First-principles data

| Formula | Space group | System | Method | Average DOS within approximately ±0.4 eV of the Fermi level [states/eV per atom] |
|---|---|---|---|---|
| CaCu₂Zn₉ | P6/mmm | aluminum-on-zinc substitution (Al(Zn)) (8-fold site), 1-in-27 replacement | WC | 0.247 |
| Ag3CuZn12 | P4/mmm | - | GGA-PBEsol | 0.276 |